First-principles data

Q: What does HSE06 give for a Cu atom occupying a Ge lattice site (Cu_Ge) in zincblende Ge0.5Si0.5 (No. 216) (remark: this method missed its lab check on levels)?
A: The spectral width of the emission at T = 300 K (h⁺ capture, initial q = -2) is 0.20 eV.

Task: estimate the DD-RSH-CAM result for a Na atom occupying a Ga lattice site (Na_Ga) in ordered Ga0.125Al0.875N (No. 8) (atomically ordered alloy).
Answer: free-to-bound emission linewidth at 300 K (electron capture in charge state -1) 0.60 eV

Q: What does HSE06 give for As on B's site in zinc-blende BP (F-43m)?
A: The spectral width of the emission at T = 300 K (h⁺ capture, initial q = +1) is 0.21 eV.

Q: What does DD-RSH-CAM give for a Ru atom occupying a Ge lattice site (Ru_Ge) in α-quartz germanium dioxide?
A: The free-to-bound emission linewidth at 300 K (electron capture in charge state +1) is 0.80 eV.

Task: estimate the HSE06 result for La on Sc's site in cubic Sc2O3 (Ia-3) (on the 8a site with 6 O neighbours at a mean 2.12 Å).
Answer: free-to-bound emission linewidth at 300 K (electron capture in charge state +1) 0.77 eV

Q: What does HSE06 give for Cu on Al's site in zinc-blende AlAs (F-43m) (remark: this method missed its lab check on levels)?
A: The free-to-bound emission linewidth at 300 K (electron capture in charge state -1) is 0.23 eV.

Q: What does HSE06 give for Sn on Al's site in AlSb (F-43m) (remark: a lower state may be missing; a charge may not be stable; this method missed its lab check on levels)?
A: The spectral width of the emission at T = 300 K (h⁺ capture, initial q = 0) is 0.22 eV.

Task: estimate the DD-RSH-CAM result for a Rh atom occupying a Si lattice site (Rh_Si) in beta-silicon nitride.
Answer: spectral width of the emission at T = 300 K (h⁺ capture, initial q = -2) 0.69 eV

Task: estimate the HSE06 result for Sb on Si's site in Si2ON2 (Cmc21) (remark: a charge may not be stable; this method missed its lab check on levels).
Answer: free-to-bound emission linewidth at 300 K (electron capture in charge state 0) 0.81 eV

Q: What does DD-RSH-CAM give for Rh on Al's site in alpha-Al2O3 (R-3c)?
A: The spectral width of the emission at T = 300 K (h⁺ capture, initial q = -1) is 0.89 eV.

Task: estimate the HSE06 result for an Y atom occupying a Si lattice site (Y_Si) in 3C-silicon carbide (remark: not checked against measurements).
Answer: free-to-bound emission linewidth at 300 K (electron capture in charge state 0) 0.52 eV

Task: estimate the HSE06 result for an interstitial N atom (N_i) in GeAsSe (No. 52) (remark: a lower state may be missing; this method missed its lab check on levels).
Answer: spectral width of the emission at T = 300 K (h⁺ capture, initial q = -1) 0.29 eV

Q: What does HSE06 give for an interstitial W atom (W_i) in B-tantalum pentoxide (remark: a lower state may be missing; an unsure finite-size correction; this method missed its lab check on levels)?
A: The spectral width of the emission at T = 300 K (h⁺ capture, initial q = +5) is 0.72 eV.

Task: estimate the HSE06 result for a Na atom occupying a Zn lattice site (Na_Zn) in indium gallium zinc oxide (No. 160) (remark: a lower state may be missing; not checked against measurements).
Answer: free-to-bound emission linewidth at 300 K (electron capture in charge state 0) 0.64 eV

Task: estimate the HSE06 result for a Cl atom occupying an O lattice site (Cl_O) in tetragonal perovskite lead titanate (1b site, CN = 1 (Ti), d_avg = 1.76 Å) (remark: this method missed its lab check on levels).
Answer: spectral width of the emission at T = 300 K (h⁺ capture, initial q = 0) 0.67 eV

Task: estimate the HSE06 result for interstitial C in zinc-blende ZnSe (F-43m) (remark: a lower state may be missing; this method missed its lab check on levels).
Answer: free-to-bound emission linewidth at 300 K (electron capture in charge state +1) 0.42 eV